DFT results

| formula | case | functional | remark | result |
|---|---|---|---|---|
| AlMe3 adsorbed on α-cristobalite SiO2(101) with 2.4 OSiMe3 and 2.4 OH per nm² | coverage 0.61 per nm², intact | rev-vdW-DF2//r²SCAN+rVV10 | not checked against measurements; distant slab atoms move, so it may depend on the cell's size; one of several forms of this termination | adsorption energy relative to ½ Al2Me6 -0.32 eV |
| *CH2CHC(O)CHCCC + *O → *CH2CC(O)CHCCC + *OH on Ir(211) | - | harmonic transition-state theory on optB88-vdW//rev-vdW-DF2 | the same calculation in rev-vdW-DF2 missed its lab check on barriers; the barrier may be far too high, as the path may not begin at the reactant's lowest pose | log10 k_fwd (s⁻¹ per site, unit coverages) at 200 °C -8.8; log10 k_fwd (s⁻¹ per site, unit coverages) at 300 °C -4.8; log10 k_fwd (s⁻¹ per site, unit coverages) at 400 °C -2.0; log10(k_rev/s⁻¹) at 300 °C, per site at unit coverages -2.5 |
| clean Ru(0001) | surface Ru atom (bonded to 9 Ru, and to F of the adsorbate; level with the adsorbate-free surface's top heavy atom; one of 3 alike) beside intact adsorbed TaF5, coverage 0.99 per nm² | r²SCAN on r²SCAN+rVV10 geometries | - | Ru Bader charge (ground state) 0.15 e; q_Bader(Ru) with the core hole (hole charge included) -0.13 e; range of initial-state Ru 3d5/2 core-level shifts among like atoms (max − min) 0.05 eV |
| the gas-phase dissociation LaFCl2 → LaCl2 + F | - | CCSD(T)//ωB97X-D3(BJ) | not checked against measurements | bond dissociation energy at 0 K 6.81 eV |